How well do first-principles methods describe Be17Zr2 (R-3m)?

Lattice constant c: expt.: 10.997 Å (Th2Zn17 type); 11.015 Å (Nb2Be17 type) | calculated: r2SCAN 10.97 Å
Density: expt.: 3.1 g/cm³; 3.08 g/cm³ (given as specific gravity); 3.15 g/cm³ (powder, pycnometry); 3.081 g/cm³ (X-ray density) | calculated: r2SCAN+rVV10 3.13 g/cm³; r2SCAN 3.12 g/cm³
Lattice constant a: expt.: 7.548 Å (Th2Zn17 type); 7.538 Å (Nb2Be17 type) | calculated: r2SCAN 7.511 Å
Young's modulus: expt.: 310 GPa (266 K) | calculated: r2SCAN+rVV10 329 GPa; r2SCAN 327 GPa